- Zn4TeSSe2 [Pm, no. 6], Pm-ordered, unlike-pair fraction 62%: r2SCAN volume 23.3 Å³/atom
- HgCu4S5 [I-4, no. 82]: r2SCAN reflectance at 589 nm 65.12 %, refractive index at 589 nm 0.340, extinction coefficient at 589 nm 1.450, refractive index at 193 nm 2.516, extinction coefficient at 193 nm 2.046
- CoPd2IrGe8 [C2, no. 5], external pressure of 3 GPa: LDA volume 15.5 Å³/atom
- MgAu8 [I4/mmm, no. 139]: LAK (remark: doubtful: it includes the strain energy of another functional's geometry) formation energy -0.10 eV/atom
- Cr4CP3 [C2], at 4 GPa: PBEsol density of states within about 0.4 eV of the Fermi level 0.657 states/eV per atom
- NbV4Co [F-43m, no. 216]: PET-OMat-S (machine-learned potential) (remark: without LO-TO splitting) highest zone-center phonon 394 cm-1
- Al2Ga2P3As [P3m1, no. 156]: r2SCAN formation energy -0.59 eV/atom
- Ba3SrNb2O9 [P-3m1], +2.4% uniaxial strain along [11-20]: MACE-MPA-0 (machine-learned potential) energy relative to the unstrained cell 3.729 meV/atom, uniaxial stress, positive in tension 3.005 GPa